Calculated properties

compound; theory; remark; free energy of adsorption with harmonic vibrational contributions at 200 °C and 10 Pa [eV]; free energy of adsorption with harmonic vibrational contributions at 300 °C and 10 Pa [eV]; free energy of adsorption with harmonic vibrational contributions at 400 °C and 10 Pa [eV]
HCHO/Ni(111); rev-vdW-DF2; this method missed its lab check on binding energies; 0.27; 0.52; 0.78